Formula & Space group & Method & Result \\
\hline
Sc₂Cu₂Sb & #127 & r2SCAN & ω_p 3.04 eV; rms band velocity at the Fermi level 4.61 ×10⁵ m/s; figure of merit ρ_0λ 25.8 ×10⁻¹⁶ Ω m²; plasma frequency along the direction where it is lowest 2.37 eV; maximum Drude plasma frequency 4.07 eV; resistivity × MFP along the best axis 13.6 ×10⁻¹⁶ Ω m² \\
La₅Ni₂Pd₅ & #12 & r2SCAN & lanthanum 5d density of states at the Fermi energy per eV per lanthanum atom 0.84; lanthanum 4f density of states at the Fermi energy per eV per lanthanum atom 0.075; nickel 3d density of states at the Fermi energy per eV per nickel atom 0.52; palladium 4d density of states at the Fermi energy per eV per palladium atom 0.15 \\